## Im-3m Ta (110)/Pm-3m CsBr (110) contact
r2SCAN+rVV10 with HSE06 band edges results
remark: this method failed a lab check: a barrier's change between two metals on one substrate
electron barrier: 1.81 eV
hole barrier: 3.75 eV

## RuSc on a-HfO2
DFT-r2SCAN results
remark: a learned potential made the glass; this method failed a lab check: effective work function on HfO₂
effective work function: 3.48 eV